Relaxed structures from a DFT study of Na on Zn's site next to Na on Zn's site in ZnO (P63mc)

They can include metastable forms, forms that only their symmetry keeps from distorting, and reference structures, such as a clean host or a free molecule. Many lattices were held, and may come from another functional. Learned potentials proposed many of the starting structures, and made any amorphous part.

A supercell with the defect (2 Na, 70 O and 68 Zn atoms, charge -1, net moment 1 μB), relaxed in HSE06:
140
Lattice="0 11.2078 -5.2115 8.0885 -8.4059 -5.2115 -8.0885 -8.4059 -5.2115" pbc="T T T"
O -0.002 -9.335 -13.665
O -0.019 -3.719 -13.624
Zn 0.011 -7.459 -13.045
Zn -1.626 -4.694 -13.014
Zn 1.618 -4.66 -13.015
Zn -3.222 -1.898 -13.027
Zn -0.003 -1.846 -13.01
Zn 3.238 -1.845 -13.009
O -1.622 -10.257 -11.061
O 1.617 -10.267 -11.058
O -3.235 -7.471 -11.072
O -0.009 -7.48 -11.05
O 3.244 -7.48 -11.05
O -3.201 -1.92 -11.057
O -4.653 0.815 -11.137
O -1.562 0.932 -11.057
O 1.617 0.925 -11.057
O 4.798 0.932 -11.056
O -0.017 -13.028 -11.047
O -1.614 -4.691 -11.042
O 1.617 -4.65 -11.029
O 0.005 -1.867 -11.041
O 3.23 -1.867 -11.04
Zn 1.617 -6.539 -10.466
Na -6.47 1.776 -10.514
Zn -0.138 -14.843 -10.364
Zn -1.649 -12.107 -10.425
Zn 1.617 -12.125 -10.426
Zn -0.001 -9.338 -10.43
Zn -1.621 -6.558 -10.415
Zn -3.235 -3.766 -10.412
Zn -0.009 -3.737 -10.424
Zn 3.244 -3.737 -10.424
Zn -4.826 -0.96 -10.443
Zn -1.626 -0.93 -10.437
Zn 1.617 -0.931 -10.413
Zn 4.86 -0.93 -10.437
Zn -3.208 1.844 -10.437
Zn 6.443 1.845 -10.437
Zn 0.023 1.87 -10.412
Zn 3.212 1.87 -10.412
O 0.006 -9.35 -8.452
O 3.228 -9.35 -8.452
O -3.215 -9.336 -8.471
O 1.617 -6.542 -8.473
O -4.699 -6.444 -8.477
O -4.852 -0.93 -8.454
O -1.611 -0.921 -8.46
O 4.846 -0.921 -8.46
O -3.228 1.865 -8.453
O 6.463 1.865 -8.453
O -1.625 4.643 -8.456
O 4.86 4.642 -8.456
O 1.617 4.66 -8.455
O -1.618 -12.141 -8.447
O 1.617 -12.146 -8.446
O -1.58 -6.543 -8.442
O 4.814 -6.543 -8.441
O -6.471 -3.723 -8.439
O -3.211 -3.701 -8.441
O -0.002 -3.736 -8.449
O 3.237 -3.736 -8.449
O 6.445 -3.7 -8.441
O 1.617 -0.928 -8.44
O 0.016 1.866 -8.437
O 3.219 1.866 -8.437
O -4.833 4.688 -8.41
O -6.471 1.899 -8.323
Zn -4.821 -10.342 -7.847
Zn -1.621 -10.268 -7.816
Zn 1.617 -10.277 -7.819
Zn 4.856 -10.268 -7.816
Zn -3.218 -7.473 -7.827
Zn 0.019 -7.483 -7.828
Zn 3.215 -7.483 -7.828
Zn -1.622 -4.677 -7.83
Zn 1.617 -4.678 -7.849
Zn 4.856 -4.678 -7.83
Zn -4.836 -4.649 -7.829
Zn -6.471 -1.852 -7.832
Zn -0.005 -1.869 -7.835
Zn 3.239 -1.869 -7.835
Zn -3.23 -1.842 -7.828
Zn 6.465 -1.842 -7.827
Zn -4.864 0.946 -7.834
Zn -1.612 0.94 -7.83
Zn 1.617 0.928 -7.774
Zn 4.847 0.941 -7.829
Zn -3.227 3.712 -7.801
Zn 0.004 3.737 -7.82
Zn 3.231 3.737 -7.819
Zn -1.632 6.508 -7.816
Zn 1.617 6.539 -7.827
O -1.625 -4.682 -5.851
O 1.617 -4.676 -5.871
O 4.86 -4.681 -5.851
O -0.016 -1.883 -5.869
O 3.25 -1.883 -5.868
O -1.62 0.934 -5.861
O 0.005 3.74 -5.851
O 3.23 3.739 -5.85
O -0.2 9.223 -5.925
O -3.221 -7.475 -5.832
O 0.015 -7.477 -5.846
O 3.22 -7.478 -5.846
O 6.456 -7.475 -5.833
O -4.838 -4.624 -5.835
O -3.233 -1.852 -5.849
O 1.617 0.916 -5.797
O -3.239 3.715 -5.83
O -1.652 6.487 -5.845
O 1.617 6.53 -5.844
O -6.471 -7.21 -5.659
Zn -1.593 -6.545 -5.219
Zn 1.617 -6.527 -5.214
Zn 4.828 -6.545 -5.219
Zn -3.206 -3.702 -5.214
Zn 0.002 -3.745 -5.235
Zn 3.232 -3.745 -5.235
Zn 1.617 -0.979 -5.198
Zn -4.853 -0.932 -5.219
Zn -1.607 -0.924 -5.226
Zn 4.842 -0.923 -5.226
Zn -3.233 1.847 -5.204
Zn -0.01 1.872 -5.192
Zn 3.244 1.872 -5.191
Zn -1.619 4.64 -5.2
Zn 1.617 4.668 -5.21
Zn -0.027 7.447 -5.231
Zn -4.715 -6.439 -5.149
O -0.025 -3.821 -3.274
O 3.26 -3.822 -3.275
O 1.617 -1.188 -3.283
O -1.639 -0.931 -3.26
O -0.158 1.963 -3.268
O -3.236 -3.735 -3.236
Na 1.615 0.875 -2.696
Zn -0.033 -1.936 -2.635
Zn -1.637 0.933 -2.616
Zn -0.018 3.758 -2.619
